According to r2SCAN+U, alpha-NaFeO$_2$ (R-3m) has a mean spins with what they induce (Fe) of 5 μB.
According to r2SCAN meta-GGA, trigonal RbSn(SO$_4$)$_2$ (P-3) has a mean spins with what they induce (Sn) of 1 μB.